Calculated properties

We ran HSE06 hybrid DFT on ordered Mg$_{0.5}$Zn$_{0.5}$Te (P$\bar{4}$m2) (-1.2% [001] uniaxial strain) and found that its theoretical min. direct gap is 2.469 eV.